monoclinic indium aluminum arsenide In2AlAs3 (space group Pm, monoclinic), tin on the aluminum site (Sn_Al) (site 1 of 2), site fraction 1/4 by HSE06 -> calculated max. energy gap near EF 0.510 eV, calculated E_gap (HOMO-LUMO) 0.000 eV
tetragonal MgAuZn2 intermetallic (space group I4/mmm, tetragonal) by PET-MAD-S 1.6 (machine-learned potential) -> B0 80 GPa
orthorhombic hafnium nickel aluminum antimonide Hf2Ni2AlSb (space group Fdd2, orthorhombic), scandium on the hafnium site (Sc_Hf), site fraction 1/8 by HSE06 -> calculated E_gap (HOMO-LUMO) 0.000 eV
BaIr (space group P63/mmc), (10-10) surface, 11.3 Å film by r²SCAN -> mean distance to the closest neighbouring atom 2.785 angstrom, separation of the closest pair of atoms 2.397 angstrom